Sc5SiTe4 (I4/m, #87), (001) in-plane biaxial strain of +3% by r2SCAN -> V/N 25.9 Å3/atom